[r2SCAN meta-GGA] BaCaSe2 in R-3m: static k value = 12.0
[GGA-PBEsol] orthorhombic Mg₂O₄Pt in Cmmm, #65: static k value = 8.6
[r2SCAN+D3(BJ)-ATM] tetragonal MgN₄Y₂Zr in I4̄2m, #121: static k value = 11.3
[GGA-PBEsol] tetragonal AlHO₃Sr₂ in I4mm, #107, +3% biaxial strain in the (110) plane, other dimensions held: static k value = 14.0